With r2SCAN meta-GGA, we obtain for the complex formed by substitutional N and a C interstitial defect in Si (in the q = -1 charge state) (remark: such values missed their lab check; one k-point can split like atoms by about 0.3 eV; the frozen core may make Si's shifts 10 to 20% too large) a Si 2p binding energy shift relative to defect-free bulk in the initial-state approximation (single atom 4.8 Å from the defect centre) of -0.37 eV and an average change in silicon 2p binding energy from its perfect-crystal value for 2 atoms 5.0 Å from the defect center (initial-state approximation) of -0.32 eV.